DFT results

According to r²SCAN, the Zr vacancy on the Si/Zr-terminated (111) surface of CrB-type ZrSi (ideal cut, lowest-energy termination) (remark: not checked against measurements) has a ΔE<sub>f</sub>^eff vs. stoichiometric bulk at 300 °C of 1.25 eV. According to LAK on r2SCAN geometries, an O atom (bonded to 1 In, 1 Ga and 2 Zn at 1.84 to 2.49 Å) in amorphous InGaZnO_x (In/Ga/Zn molar ratio 4/2/3) (defect-free, quenched sample 1) (remark: such values missed their lab check; a learned potential made the glass; the sign means little, as η is near 1) has a nuclear quadrupole coupling constant C_Q of ¹⁷O of 2.59 MHz.